According to HSE06 on r2SCAN geometries, an O atom (bonded to 2 In and 1 Zn; 2.14 Å from the defect) at interstitial H (charge -1; as a hydroxyl; nearest metals Zn at 2.6 Å, In at 2.8 Å, Ga at 2.8 Å, In at 2.8 Å and Zn at 2.9 Å) in amorphous phase of In-Ga-Zn-O with 3:1:2 cation stoichiometry (remark: such values missed their lab check; a learned potential made the glass; it may ionize in a larger cell; metals trap two of the electrons, and in HSE06 such forms are almost never as stable as charge +1) has an oxygen-17 quadrupolar coupling C_Q of 4.65 MHz.
According to HSE06 on r2SCAN geometries, an O atom (bonded to 1 In, 1 Ga and 2 Zn; 3.16 Å from the defect) at an O vacancy (charge +2; the missing O was bonded to 2 In and 1 Ga; nearest metals Ga at 2.0 Å, In at 2.2 Å, In at 2.5 Å, Ga at 3.3 Å and Zn at 3.6 Å) in amorphous phase of In-Ga-Zn-O with 2:1:2 cation stoichiometry (remark: such values missed their lab check; a learned potential made the glass; includes a lasting rearrangement of the glass) has an oxygen-17 quadrupolar coupling C_Q of 2.54 MHz.
At the r2SCAN level, an O atom (bonded to 2 Ga and 1 Zn at 1.86 to 1.93 Å) in amorphous phase of In-Ga-Zn-O with 2:1:3 cation stoichiometry (defect-free, quenched sample 4) (remark: such values missed their lab check; a learned potential made the glass) shows an oxygen-17 quadrupolar coupling C_Q of 5.70 MHz and a quadrupolar asymmetry of 0.73.
According to r2SCAN, an O atom (bonded to 3 In; 2.05 Å from the defect) at an O vacancy holding two H (charge +2; as one H on metal and a hydroxyl; the missing O was bonded to 2 In and 2 Ga; nearest metals Ga at 1.8 Å, In at 2.4 Å, Ga at 2.4 Å, In at 2.4 Å and Ga at 3.4 Å) in amorphous indium gallium oxide with an atomic In:Ga ratio of 3:1 (remark: such values missed their lab check; a learned potential made the glass) has an oxygen-17 quadrupolar coupling C_Q of 2.87 MHz and a quadrupolar asymmetry of 0.11.
At the LAK on r2SCAN geometries level, an O atom (bonded to 4 Zn; 2.74 Å from the defect) at two interstitial H from a split H2 (charge 0; as one H on metal and a hydroxyl; the metals nearest to either H are Zn at 1.7 Å, Zn at 1.7 Å, Zn at 2.3 Å, Zn at 2.4 Å and Zn at 2.6 Å) in amorphous indium zinc oxide with an atomic In:Zn ratio of 1:5 (remark: such values missed their lab check; a learned potential made the glass) shows an oxygen-17 quadrupolar coupling C_Q of 2.14 MHz.
At the HSE06 on r2SCAN geometries level, an O atom (bonded to 1 In and 3 Zn at 1.87 to 2.23 Å) in amorphous In-Zn oxide (In:Zn = 1:3) (defect-free, quenched sample 7) (remark: such values missed their lab check; a learned potential made the glass; the sign means little, as η is near 1) shows an oxygen-17 quadrupolar coupling C_Q of -2.76 MHz.
At the HSE06 on r2SCAN geometries level, an O atom (bonded to 3 In at 2.00 to 2.10 Å) in In₂O₃ (amorphous) (defect-free, quenched sample 7) (remark: such values missed their lab check; a learned potential made the glass) shows an oxygen-17 quadrupolar coupling C_Q of 5.55 MHz.
At the HSE06 on r2SCAN geometries level, an O atom (bonded to 3 Zn; 3.58 Å from the defect) at interstitial H (charge +1; as a hydroxyl; nearest metals Zn at 2.3 Å, Zn at 2.4 Å, Zn at 2.5 Å, Ga at 2.8 Å and Zn at 2.8 Å) in amorphous phase of In-Ga-Zn-O with 1:3:6 cation stoichiometry (remark: such values missed their lab check; a learned potential made the glass) shows an oxygen-17 quadrupolar coupling C_Q of 4.49 MHz.